Simulation summary

crystal & symmetry & system & functional & remark & result \\
\hline
an adatom of Si on free-standing monolayer 1T-HfS2 & - & - & HSE & such values missed their lab check & transition level above valence band (+2/+1) 1.49 eV; transition level below conduction band (+2/+1) 0.69 eV; transition level relative to the vacuum level (+2/+1) -5.56 eV; transition level above valence band (+1/0) 1.75 eV; transition level below conduction band (+1/0) 0.43 eV; transition level relative to the vacuum level (+1/0) -5.31 eV \\
quartz (SiO$_{2}$) & P3$_{2}$21 & (F$_\text{O}$ + Hf$_\text{Si}$) complex, M$_{tot}$ = 1 μ_B at q = 0, M$_{tot}$ = 0 μ_B at q = -1, metastable state at q = -1 & r²SCAN & it has rearranged away from the named sites; one charge is never the lowest (negative U); this method missed its lab check & transition level above valence band (0/-1) 3.86 eV; transition level below conduction band (0/-1) 2.74 eV \\
beta-Si3N4 & P63/m & interstitial B & DD-RSH-CAM & a lower state may be missing; an unsure finite-size correction; the carriers may be the host's own; a charge may not be stable; this method missed its lab check & transition level above valence band (-4/-5) 6.43 eV; transition level below conduction band (-4/-5) 0.44 eV \\
ordered AlSb$_{0.125}$As$_{0.875}$ & F$\bar{4}$3m & Ca$_\text{Al}$ defect, site 16e of an ordered alloy, 4 As neighbours, ⟨d⟩ = 2.48 Å & DD-RSH-CAM & may be too deep; this method missed its lab check & transition level above valence band (0/-1) 0.21 eV; transition level below conduction band (0/-1) 1.57 eV \\